DFT results

1. α-cristobalite SiO2(101) with 4.9 single silanols per nm², etch step (*O)3SiCl + Cl2(g) → (*O)2SiCl2 + *OCl (Cl2 breaking the Si-O back bond), 1.63 nm² cell: r2SCAN+rVV10 calculated gap of the thin slab with its surface states (before the step) 6.64 eV, calculated gap of the thin slab with its surface states (at the transition state) 4.01 eV, calculated gap of the thin slab with its surface states (with the products adsorbed) 3.98 eV
2. Si(111), with one F on each top Si atom, etch step (*Si)3SiF + H2O(g) → (*Si)3Si(OH) + HF(g) (H2O replacing F), 1.15 nm² cell: HSE06-D3(BJ)//r2SCAN+rVV10 (remark: its k-points omit Γ, so the gap may be too wide) calculated gap of the thin slab with its surface states (before the step) 1.74 eV, highest occupied level of the slab (before the step, relative to vacuum) -7.18 eV, lowest unoccupied level of the slab (before the step, relative to vacuum) -5.44 eV, calculated gap of the thin slab with its surface states (at the transition state) 1.74 eV, calculated gap of the thin slab with its surface states (after the step, with any gaseous product gone) 1.73 eV, highest occupied level of the slab (after the step, with any gaseous product gone, relative to vacuum) -6.88 eV
3. amorphous Si3N4 slab bearing 4.3 NH2 and 4.3 NH per square nanometer of surface, etch step (*N)3SiF + HF(g) + HF(g) → (*N)2SiF2 + *NH + HF(g) (HF breaking the Si-N back bond, with a second HF as the proton's relay), attack on the 1.74 Å bond of the Si with pre-reaction bonds to F (1.61 Å) and N (1.74, 1.74, 1.75 Å), in a cell of 1.16 nm²: HSE06-D3(BJ)//r2SCAN+rVV10 (remark: one patch of a glass that a learned potential made; one site of one small amorphous model; the surface is metastable, as it has a lower form) calculated gap of the thin slab with its surface states (before the step) 4.51 eV, highest occupied level of the slab (before the step, relative to vacuum) -5.37 eV, lowest unoccupied level of the slab (before the step, relative to vacuum) -0.86 eV